Calculated properties

mBJ run on SrMg2Bi2 in P-3m1 finished: theoretical TB-mBJ direct–fundamental bandgap difference ΔEg = 0.00 eV
mBJ run on CeThO₄ in P4/nmm finished: theoretical TB-mBJ direct–fundamental bandgap difference ΔEg = 0.02 eV
mBJ run on TiGeTeSe₂ in Pnma finished: theoretical TB-mBJ direct–fundamental bandgap difference ΔEg = 0.06 eV
mBJ run on K₃NaAlH₆ in P-3m1 finished: theoretical TB-mBJ direct–fundamental bandgap difference ΔEg = 0.29 eV